Calculated properties

r²SCAN+rVV10 gives TlPaS3 (Pm-3m, no. 221) (gap: HSE06, wavelength: 589, thickness: 500) a calculated Kane energy E_P of the lowest direct interband transition of 2.08 eV.

DFT (r2SCAN) gives Rb2OsO4 (P-62m, no. 189) a net spin moment of 0.3 μ_B/atom.

DFT (r2SCAN) gives PdPtAu (P4/nmm) a V/N of 16 Å^3/atom.

hybrid DFT (HSE06) gives Ca2Zn2TiN4 (C2/m, no. 12) a calculated band gap of 1.6 eV.

r²SCAN+rVV10 predicts that LaBi2 (C2/m) has a V/N of 32 Å^3/atom.

hybrid DFT (HSE06) predicts that RbNaVSe3 (C2/c, no. 15) has a calculated smallest direct gap of 1.62 eV.

r²SCANh predicts that ZnGaBS4 (P222, no. 16) has a calculated band gap of 3.0 eV.

r²SCAN+rVV10 gives Cr2S2BrCl (Pmm2, no. 25) a calculated band gap of 0.9 eV.

r²SCAN+rVV10 predicts that K2NaInBi2 (Ibam) has an enthalpy of formation of -0.5 eV/atom.

r²SCAN+U gives CuVF7 (C2/m) an enthalpy of formation of -2.4 eV/atom.

r²SCAN+rVV10 predicts that LiMn2Zn2P3 (P3m1, no. 156) has an enthalpy of formation of -0.5 eV/atom.

r²SCAN+U gives Cs2CuMnF6 (I4/mmm, no. 139) a site magnetic moment (max.) of 4.16 Bohr magnetons and a magnetization of 0.43 T.

r²SCAN+rVV10 gives Rb2KTlTe4 (Pm, no. 6) a V/N of 37 Å^3/atom.

DFT (r2SCAN) predicts that Hf3Ti2Ir3Cu (P63/mcm, no. 193) has a site magnetic moment (max.) of 0.36 Bohr magnetons, a magnetization of 0.00 T, an abs(P(E_F)) of 0.0 % and a ferromagnetic stabilization energy relative to the lowest competing magnetic order of -1 meV per magnetic atom.

As measured, LiGaS2 (Pna21) has a band gap of 4.15 eV. DD-r²SCANH with spin-orbit coupling gives orthorhombic LiGaS2 a calculated band gap of 5.0 eV.

DFT-PBEsol gives Cs4Cu2O3 (Imm2) an enthalpy of formation of -1.0 eV/atom.